Calculated properties

Sc₄PtNi₂Au(11-20) slab in R-3m, no. 166, 11.4-Å-thick slab by DFT (PBEsol) => γ_surf 1.35 J m-2
Fe₂MnSnN in P4/mmm, no. 123, gallium replacing tin, dopant: Ga, 12.5% by PBEsol+DMFT => largest screened d-shell local moment in the paramagnetic phase 1.724 Bohr magnetons, largest instantaneous d-shell magnetic moment 2.519 Bohr magnetons